Task: estimate the MS-B86bl result for MgZrPdCd in F-43m.
Answer: mean density of states in a window of roughly ±0.2 eV centred on EF 0.511 states/eV per atom and average Fermi velocity 4.390 10⁵ m/s